Simulation summary

Hg2MnZnS2Se2 (space group P1), +3% biaxial strain in the (001) plane | MACE-MPA-0 (machine-learned potential) | highest Gamma-point phonon wavenumber of the calculated cell 253.1 cm⁻¹ | energy difference ΔE with respect to the unstrained lattice 10.86 meV/atom | mean in-plane normal stress in the tension-positive convention 2.192 GPa
B4 MgS | HSE06 hybrid DFT | highest Gamma-point phonon wavenumber of the calculated cell 352.0 cm⁻¹
RbBiO2 (space group C2/c, monoclinic) | r2SCAN+D3(BJ) | highest Gamma-point phonon wavenumber of the calculated cell 551.6 cm⁻¹
CsPO3 (space group Immm, orthorhombic) | MACE-MPA-0+D3(BJ) (machine-learned potential) | highest Gamma-point phonon wavenumber of the calculated cell 1178 cm⁻¹
Cs2LiRhBr6 (space group P-3m1, trigonal) | HSE06 hybrid DFT | highest Gamma-point phonon wavenumber of the calculated cell 277.1 cm⁻¹
B1 PbSe | rVV10 | highest Gamma-point phonon wavenumber of the calculated cell 88.78 cm⁻¹
AgCuCdGeSe3S (space group P1, triclinic) | r2SCAN meta-GGA | highest Gamma-point phonon wavenumber of the calculated cell 340.3 cm⁻¹ | ΔE_mix vs. I-4 AgCuCdGeSe4 and I-4 AgCuCdGeS4 2.013 meV/atom
Al2Te2BrI (space group P1) | r2SCAN+D3(BJ) | highest Gamma-point phonon wavenumber of the calculated cell 440.3 cm⁻¹
Li3RhO4 (space group Cmmm, orthorhombic), +2% biaxial strain in the (010) plane | HSE06 hybrid DFT | highest Gamma-point phonon wavenumber of the calculated cell 722.7 cm⁻¹ | highest spin moment of any atom 0.991 Bohr magnetons | energy difference ΔE with respect to the unstrained lattice 3.453 meV/atom | mean in-plane normal stress in the tension-positive convention 3.055 GPa
PoS2 (space group P-1, triclinic) | PET-MAD-S 1.6+D3(BJ) (machine-learned potential) | highest Gamma-point phonon wavenumber of the calculated cell 418.3 cm⁻¹
Nb2O5 (space group P-1, triclinic), on the lattice of V2O5 | rVV10 | highest Gamma-point phonon wavenumber of the calculated cell 977.2 cm⁻¹
MnPt4 (space group I4/m, tetragonal) | MACE-MPA-0 (machine-learned potential) | highest Gamma-point phonon wavenumber of the calculated cell 188.9 cm⁻¹